DFT results

Q: What does r²SCAN+rVV10 give for the NaSr4GaAs2Te3 (104) surface (C2/c, No. 15)?
A: The surface energy per unit area is 0.47 J/m².

Q: What does r²SCAN give for Cu15Sb4BTe20 (P-4, No. 81)?
A: The calculated density is 6.16 g cm⁻³, the energy relative to the most stable decomposition products is 38 meV atom⁻¹, the crystal binding energy relative to isolated atoms is 3.06 eV atom⁻¹ and the DOS at EF is 0.41 per eV per atom.